SrLaIr2Ge4 [Amm2], (010) surface, 11.0 Å film | PBEsol | density of states within about 0.2 eV of the Fermi level: 0.581 states/eV per atom
Rh4PtGa5 [P4/mmm] | PBEsol | density of states within about 0.2 eV of the Fermi level: 0.356 states/eV per atom | shear modulus (Hill average): 48.74 GPa | Young's modulus (Hill average): 135.5 GPa | elastic constant C11: 303.4 GPa | elastic constant C12: 123.2 GPa | elastic constant C13: 194.6 GPa
La2Pd2Sn [P4/mbm] | TM | density of states within about 0.2 eV of the Fermi level: 0.680 states/eV per atom
cubic MgRuNiGa(110) surface [F-43m], 4.2 Å film | r²SCAN+rVV10 | density of states within about 0.2 eV of the Fermi level: 1.161 states/eV per atom
monoclinic HfNb2Sn(100) surface [P2_1/m], 4.2 Å film | HSE12 | density of states within about 0.2 eV of the Fermi level: 0.676 states/eV per atom
tetragonal HfVGa(100) surface [P4/nmm], 5.5 Å film | HISS | density of states within about 0.2 eV of the Fermi level: 0.718 states/eV per atom
CaMg5Sn6, (010) film, about 14 Å thick ({110} on the underlying tetragonal axes) | PBEsol (remark: doubtful) | density of states within about 0.2 eV of the Fermi level: 0.453 states/eV per atom
hexagonal La3RhNi2Sn3(10-10) surface [P-62m], 12.8 Å film | HISS | density of states within about 0.2 eV of the Fermi level: 0.332 states/eV per atom
trigonal La2Pd6Zn(10-11) surface [P-3m1], 7.6 Å film | LDA | density of states within about 0.2 eV of the Fermi level: 0.315 states/eV per atom
tetragonal PdNi3 [P4/mmm] | PBEsol | density of states within about 0.2 eV of the Fermi level: 1.597 states/eV per atom | mean Fermi velocity: 2.379 10⁵ m/s | spin polarisation near the Fermi level: -74.22 % | shear modulus (Hill average): 89.37 GPa | Young's modulus (Hill average): 235.8 GPa | elastic constant C11: 345.6 GPa
orthorhombic V5Au(100) surface [Cmmm], 6.5 Å film | PBEsol | density of states within about 0.2 eV of the Fermi level: 1.411 states/eV per atom
monoclinic Pt4CuGa(110) surface [C2/m], 10.8 Å film | r²SCAN+SOC | density of states within about 0.2 eV of the Fermi level: 0.632 states/eV per atom
orthorhombic ordered In0.5Ga0.5As(010) surface [Amm2], 8.2 Å film | PBEsol | density of states within about 0.2 eV of the Fermi level: 0.380 states/eV per atom
MoPd3 [I4/mmm], (100) surface, 5.7 Å film | r2SCAN | density of states within about 0.2 eV of the Fermi level: 1.094 states/eV per atom
tetragonal Ta7Mo(100) surface [I4/mmm], 4.6 Å film | HSE06 | density of states within about 0.2 eV of the Fermi level: 1.024 states/eV per atom
tetragonal Pt7SnSb2 [I4/mmm] | PBEsol | density of states within about 0.2 eV of the Fermi level: 0.242 states/eV per atom | shear modulus (Hill average): 63.41 GPa | Young's modulus (Hill average): 171.5 GPa | elastic constant C11: 252.7 GPa | elastic constant C12: 173.1 GPa | elastic constant C13: 159.6 GPa
orthorhombic TiCoAl [Cmcm] | HSE06 | density of states within about 0.2 eV of the Fermi level: 0.267 states/eV per atom
tetragonal LaIr2Ge2(100) surface [P4/nmm], 6.4 Å film | optB88-vdW | density of states within about 0.2 eV of the Fermi level: 0.528 states/eV per atom
tetragonal YMnGe(101) surface [P4/nmm], 10.3 Å film | HSE06 | density of states within about 0.2 eV of the Fermi level: 0.326 states/eV per atom | spin polarisation near the Fermi level: -17.84 % | largest spin moment on one atom: 3.914 μB
hexagonal ScMnGe(10-10) surface [P-62m], 22.6 Å film | HSE06 | density of states within about 0.2 eV of the Fermi level: 0.428 states/eV per atom | spin polarisation near the Fermi level: -32.39 % | largest spin moment on one atom: 4.015 μB
FeSn, (10-11) film, about 8 Å thick, with Pb for the outermost Sn | HSE06 | density of states within about 0.2 eV of the Fermi level: 0.288 states/eV per atom | spin polarisation near the Fermi level: 9.36 % | largest spin moment on one atom: 3.005 μB
V2Al3, (100) film, about 9 Å thick ({310} on the underlying cubic axes) | MS0 | density of states within about 0.2 eV of the Fermi level: 0.686 states/eV per atom
tetragonal YZn2Ga2 [P4/nmm] | r²SCAN+SOC | density of states within about 0.2 eV of the Fermi level: 0.219 states/eV per atom
AgAl [Pmmn], (001) surface, 4.7 Å film | PBEsol (remark: doubtful) | density of states within about 0.2 eV of the Fermi level: 0.446 states/eV per atom
trigonal Tb2O3 [P-3m1] | TM | density of states within about 0.2 eV of the Fermi level: 1.984 states/eV per atom | spin polarisation near the Fermi level: -100 % | largest spin moment on one atom: 5.778 μB
CoNi2Al2, (001) film, about 7 Å thick (on the ordered crystal's own axes), with Cu for the outermost Ni | BLYP | density of states within about 0.2 eV of the Fermi level: 0.425 states/eV per atom | spin polarisation near the Fermi level: 22.91 % | largest spin moment on one atom: 0.214 μB
ZrTiPt2Si2 [Pmc21], (010) surface, 7.4 Å film | rev-vdW-DF2 | density of states within about 0.2 eV of the Fermi level: 0.847 states/eV per atom
tetragonal CoPtNi2Al2(110) surface [P4mm], 4.0 Å film | SOGGA | density of states within about 0.2 eV of the Fermi level: 0.887 states/eV per atom | spin polarisation near the Fermi level: -23.45 % | largest spin moment on one atom: 1.227 μB
TiV2Mo, (110) film, about 9 Å thick, with Hf for the outermost Ti | PBEsol | density of states within about 0.2 eV of the Fermi level: 1.477 states/eV per atom
tetragonal Sr4IrAu(101) surface [P4/mmm], 4.2 Å film | PBEsol (remark: doubtful) | density of states within about 0.2 eV of the Fermi level: 0.484 states/eV per atom
tetragonal Ag2In3(100) surface [P4/mbm], 11.2 Å film | vdW-DF-cx | density of states within about 0.2 eV of the Fermi level: 0.379 states/eV per atom
monoclinic La2Mn2CGe2(010) surface [C2/m], 10.2 Å film | r2SCAN | density of states within about 0.2 eV of the Fermi level: 0.601 states/eV per atom | spin polarisation near the Fermi level: 0.20 % | largest spin moment on one atom: 3.273 μB